First-principles data

DFT-r2SCAN predicts that Li2Cu5Be6 (space group R-3m) has a shear modulus of 63 GPa and a Young's modulus of 158 GPa.
DFT-PBEsol gives LiTi4N4 (space group I4/mmm) a shear modulus of 132 GPa and a Young's modulus of 319 GPa.
r²SCAN+rVV10 gives K4Ba3Bi7O21 (space group R3) a shear modulus of 79 GPa and a Young's modulus of 197 GPa.
DFT-r2SCAN predicts that SrSnBi2 (space group P4/mmm) has a shear modulus of 10 GPa and a Young's modulus of 28 GPa.
DFT-r2SCAN gives Gd2Fe3Ni7 (space group P2/m) a shear modulus of 67 GPa and a Young's modulus of 174 GPa.
r²SCAN+rVV10 predicts that Nb4NiP (space group P4/mcc) has a shear modulus of 108 GPa and a Young's modulus of 277 GPa.
DFT-r2SCAN predicts that Al4Si3O12 (space group I4122) has a shear modulus of 111 GPa and a Young's modulus of 283 GPa.
DFT-r2SCAN gives Ba3GeO (space group Pnma) a shear modulus of 22 GPa and a Young's modulus of 56 GPa.
r²SCAN+U predicts that Na3MnF6 (space group P21/c) has a shear modulus of 23 GPa and a Young's modulus of 61 GPa.
DFT-r2SCAN predicts that Hf4Ti2RhIr5Bi2Sb4 (space group P21/m) has a shear modulus of 38 GPa and a Young's modulus of 104 GPa.
r²SCAN+rVV10 predicts that InSi2P (space group Pca21) has a shear modulus of 48 GPa and a Young's modulus of 120 GPa.
DFT-r2SCAN predicts that Mg3Ta3W2Au4 (space group P4/mmm) has a shear modulus of 52 GPa and a Young's modulus of 138 GPa.
r²SCAN+rVV10 predicts that InSbS (space group Pnma) has a shear modulus of 20 GPa and a Young's modulus of 49 GPa.
DFT-r2SCAN gives Cd4SbP3 (space group Pc) a shear modulus of 27 GPa and a Young's modulus of 70 GPa.
r²SCAN+rVV10 gives PbPtS3 (space group Pnma) a shear modulus of 28 GPa and a Young's modulus of 71 GPa.
r²SCAN+rVV10 gives RhSbAs (space group P21/c) a shear modulus of 83 GPa and a Young's modulus of 206 GPa.